formula & space group & theory & remark & result \\
\hline
HfTaV4 & F-43m & r2SCAN & the magnetic order is undecided & net magnetic moment μ 0.32 μB per atom \\
LaTa3O9(111) surface & P21/m & r2SCAN & - & Ead (intact H2, r2SCAN) -0.16 eV \\